DFT results

aqueous [Hf(C<sub>6</sub>H<sub>4</sub>NO<sub>2</sub>)(OH)(H<sub>2</sub>O)<sub>5</sub>]²⁺ ion, dodecahedral, singlet, ligand bound by 1 carboxyl O and 1 ring N; ligand, in any protonation state: picolinate / B3LYP-D4/C-PCM with no outer waters / bond distance between the hafnium centre and the carboxyl O donor atom: 2.114 Å / hafnium–ring nitrogen bond length: 2.414 Å / Hf–O(hydroxo) bond length: 1.989 Å / d<sub>min</sub>(Hf–OH2): 2.275 Å / longest Hf–O(H2O) bond: 2.347 Å